DFT results

* amorphous SiO2 with 4.1 OH per nm², reaction O-H* + HfCp2Me2 → O-Hf(C5H5)2Me* + CH4 (HfCp2Me2 = bis(cyclopentadienyl)dimethylhafnium) at a full inhibitor layer of butylphosphonic acid (bound by BuPO3H2 + OH* → PC4H10O3* + H2O; 3.4 per nm²), 1.45 nm² cell, gas at 10 Pa: transition-state theory on r²SCAN+rVV10 (remark: not checked against measurements; from a constrained structure, not a true saddle; one patch of a glass that a learned potential made; the final products' energy is unknown; the slab has a lower form; with estimated vibrations) common logarithm of the net per-site reaction rate in s⁻¹ at 150 °C, competition from other reactions ignored -34.6, common logarithm of the net per-site reaction rate in s⁻¹ at 250 °C, competition from other reactions ignored -28.3, common logarithm of the net per-site reaction rate in s⁻¹ at 350 °C, competition from other reactions ignored -24.1
* bare Cu(111) surface, reaction [C2H5O]* + Hf(MeCp)2Me(OMe) → Me* + [C2H5O]Hf(MeCp)2(OMe) (Hf(MeCp)2Me(OMe) = methoxo(methyl)bis(methylcyclopentadienyl)hafnium) at a full inhibitor layer of ethanol (bound by EtOH → C2H5O* + ½ H2; 4.7 per nm²), 1.48 nm² cell, gas at 10 Pa: transition-state theory on rev-vdW-DF2//r²SCAN+rVV10 (remark: not checked against measurements; an unconfirmed saddle; the separated products may be too high; with estimated vibrations) common logarithm of the net per-site reaction rate in s⁻¹ at 150 °C, competition from other reactions ignored -13.1, common logarithm of the net per-site reaction rate in s⁻¹ at 250 °C, competition from other reactions ignored -11.0, common logarithm of the net per-site reaction rate in s⁻¹ at 350 °C, competition from other reactions ignored -9.6
* clean TiN (100) facet, reaction Ru(chd)(CO)3 → C9H7O3Ru* + H* (by C-H scission, on the surface's metal atoms; Ru(chd)(CO)3 = tricarbonyl(1,3-cyclohexadiene)ruthenium), 1.16 nm² cell, gas at 10 Pa: transition-state theory on r²SCAN+rVV10 (remark: this method missed its lab check on sticking probabilities; a higher saddle may lie on the way; assumes that the H is carried off) common logarithm of the net per-site reaction rate in s⁻¹ at 150 °C, competition from other reactions ignored 1.1, common logarithm of the net per-site reaction rate in s⁻¹ at 250 °C, competition from other reactions ignored 2.5, common logarithm of the net per-site reaction rate in s⁻¹ at 350 °C, competition from other reactions ignored 1.8, common logarithm of the net per-site reaction rate in s⁻¹ at 450 °C, competition from other reactions ignored 1.4
* bare Mo(110) surface, reaction Mo(CO)6 → Mo(CO)5* + CO* at a full inhibitor layer of methanethiol (bound by MeSH → CH3S* + ½ H2; 7.8 per nm²), less one molecule per cell,, 1.54 nm² cell, gas at 10 Pa: transition-state theory on rev-vdW-DF2//r²SCAN+rVV10 (remark: not checked against measurements; from a constrained structure, not a true saddle; other bonds change too; the inhibitors move aside, over an unknown barrier; with estimated vibrations) common logarithm of the net per-site reaction rate in s⁻¹ at 150 °C, competition from other reactions ignored -20.3, common logarithm of the net per-site reaction rate in s⁻¹ at 250 °C, competition from other reactions ignored -17.1, common logarithm of the net per-site reaction rate in s⁻¹ at 350 °C, competition from other reactions ignored -14.9
* amorphous Si3N4, surface groups: 4.3 NH2/nm² + 4.3 NH/nm², reaction N-[C4H8O]* + Hf(OtBu)4 → N-Hf(OtBu)3* + [C4H8O]OtBu* (Hf(OtBu)4 = tetrakis(tert-butoxo)hafnium) at a full inhibitor layer of butanal (bound by butanal → C4H8O*; 0.9 per nm²), 1.16 nm² cell, gas at 10 Pa: transition-state theory on rev-vdW-DF2//r²SCAN+rVV10 (remark: not checked against measurements; a higher saddle may lie on the way; an unconfirmed saddle; crowded by its periodic images; its edge-sharing tetrahedra may be unusually reactive; one patch of a glass that a learned potential made; the product can fall back, so it assumes a further step that takes 1 s; the slab has a lower form; with estimated vibrations) common logarithm of the net per-site reaction rate in s⁻¹ at 150 °C, competition from other reactions ignored -25.0, common logarithm of the net per-site reaction rate in s⁻¹ at 250 °C, competition from other reactions ignored -23.8, common logarithm of the net per-site reaction rate in s⁻¹ at 350 °C, competition from other reactions ignored -23.2
* bare W(110) surface, reaction Hf(NMe2)4 → C8H23HfN4* + H* (by C-H scission; Hf(NMe2)4 = tetrakis(dimethylamido)hafnium) at a full inhibitor layer of 1,2,4-triazole (bound by triazole → C2H3N3*; 2.7 per nm²), less one molecule per cell,, 1.48 nm² cell, gas at 10 Pa: transition-state theory on r²SCAN+rVV10 (remark: not checked against measurements; with estimated vibrations) common logarithm of the net per-site reaction rate in s⁻¹ at 150 °C, competition from other reactions ignored 3.7, common logarithm of the net per-site reaction rate in s⁻¹ at 250 °C, competition from other reactions ignored 4.1, common logarithm of the net per-site reaction rate in s⁻¹ at 350 °C, competition from other reactions ignored 3.9
* bare Ru(0001) surface, reaction [C5H7O2]* + Ru(dmbd)(CO)3 → [C5H7O2]Ru(dmbd)(CO)2* + CO (Ru(dmbd)(CO)3 = tricarbonyl(2,3-dimethylbutadiene)ruthenium) at a full inhibitor layer of acetylacetone (enol) (bound by Hacac → C5H7O2* + ½ H2; 2.5 per nm²), less one molecule per cell,, 1.57 nm² cell, gas at 10 Pa: transition-state theory on optB88-vdW//r²SCAN+rVV10 (remark: not checked against measurements; a spectator ligand has slipped on or left its metal; from a constrained structure, not a true saddle; other bonds change too; the product can fall back, so it assumes a further step that takes 1 s; the products lie above the transition state; the top may be a constrained point on the way into the layer; with estimated vibrations) common logarithm of the net per-site reaction rate in s⁻¹ at 150 °C, competition from other reactions ignored -0.3, common logarithm of the net per-site reaction rate in s⁻¹ at 250 °C, competition from other reactions ignored -3.1, common logarithm of the net per-site reaction rate in s⁻¹ at 350 °C, competition from other reactions ignored -4.7
* amorphous HfO2 with 6.7 OH per 100 Å² of surface, reaction BuPO3H2 → O2P(OH)Bu* + H* (by O-H scission; BuPO3H2 = butylphosphonic acid), 1.19 nm² cell, gas at 10 Pa: transition-state theory on rev-vdW-DF2//r²SCAN+rVV10 (remark: this method missed its lab check on sticking probabilities; a lower path may exist; one patch of a glass that a learned potential made; the product can fall back, so it assumes a further step that takes 1 s; with estimated vibrations) common logarithm of the net per-site reaction rate in s⁻¹ at 150 °C, competition from other reactions ignored -1.1, common logarithm of the net per-site reaction rate in s⁻¹ at 250 °C, competition from other reactions ignored -1.1, common logarithm of the net per-site reaction rate in s⁻¹ at 350 °C, competition from other reactions ignored -2.3, common logarithm of the net per-site reaction rate in s⁻¹ at 450 °C, competition from other reactions ignored -4.5
* OH-terminated a-WO3 (4.1 OH/nm²) as a model for tungsten native oxide, reaction OH* + H2 → H* + H2O, 1.46 nm² cell, gas at 10 Pa: transition-state theory on rev-vdW-DF2//r²SCAN+rVV10 (remark: r2SCAN+rVV10 missed its lab check on barriers; an upper limit; from a constrained structure, not a true saddle; one patch of a glass that a learned potential made; with estimated vibrations) common logarithm of the net per-site reaction rate in s⁻¹ at 150 °C, competition from other reactions ignored -15.1, common logarithm of the net per-site reaction rate in s⁻¹ at 250 °C, competition from other reactions ignored -11.4, common logarithm of the net per-site reaction rate in s⁻¹ at 350 °C, competition from other reactions ignored -9.0, common logarithm of the net per-site reaction rate in s⁻¹ at 450 °C, competition from other reactions ignored -7.1
* Cu2O(100) surface bearing 5.6 bridging OH groups per nm², representing the native oxide of copper, reaction O-H* + MoCl5 → O-MoCl4* + HCl at a full inhibitor layer of aniline (bound by aniline + OH* → C6H6N* + H2O; 4.2 per nm²), less one molecule per cell,, 1.43 nm² cell, gas at 10 Pa: transition-state theory on rev-vdW-DF2//r²SCAN+rVV10 (remark: not checked against measurements; an unconfirmed saddle; the adsorbed precursor is ionized, so this holds only at about one per cell; with estimated vibrations) common logarithm of the net per-site reaction rate in s⁻¹ at 250 °C, competition from other reactions ignored 1.0, common logarithm of the net per-site reaction rate in s⁻¹ at 400 °C, competition from other reactions ignored 0.9, common logarithm of the net per-site reaction rate in s⁻¹ at 550 °C, competition from other reactions ignored 0.6
* amorphous Al2O3 with 7.2 OH per 100 Å² of surface, reaction O-H* + HfCl4 → O-HfCl3* + HCl at a full inhibitor layer of ethanol (bound by EtOH + OH* → C2H5O* + H2O; 5.4 per nm²), less one molecule per cell,, 1.11 nm² cell, gas at 10 Pa: transition-state theory on ωB97M-V//r²SCAN+rVV10 (remark: not checked against measurements; one patch of a glass that a learned potential made; the slab has a lower form; with estimated vibrations) common logarithm of the net per-site reaction rate in s⁻¹ at 150 °C, competition from other reactions ignored 2.2, common logarithm of the net per-site reaction rate in s⁻¹ at 250 °C, competition from other reactions ignored 3.9, common logarithm of the net per-site reaction rate in s⁻¹ at 350 °C, competition from other reactions ignored 4.0